First-principles data

At the r²SCAN level, orthorhombic Hf6NbZr in Amm2 shows a permittivity at 633 nm (ε1) of -5.3 and a permittivity at 633 nm (ε2) of 23. At the HSE level, cubic AsCl6Cs2K in Fm-3m shows a theoretical least direct gap of 4.32 eV and a theoretical band gap with spin-orbit coupling of 4.29 eV. According to r²SCAN+rVV10 shifted to the HSE06 gap, C10H14Cl2N2O2Pd in P-1 has a refractive index at 589 nm (at 35° from b) of 1.70, a refractive index at 589 nm (at 46° from a) of 1.79 and a refractive index at 589 nm (at 38° from c) of 1.85. According to r²SCAN, orthorhombic B3CrV in Cmcm has an electrons per atom (filled shells, V 3d) of 3.9, a band centre from the Fermi level (filled shells, V 3d) of -3.34 eV, an electrons per atom (filled shells, Cr 3d) of 5.1, a band centre from the Fermi level (filled shells, Cr 3d) of -2.70 eV, an electrons per atom (filled shells, B 2p) of 2.6 and a band centre from the Fermi level (filled shells, B 2p) of -5.80 eV.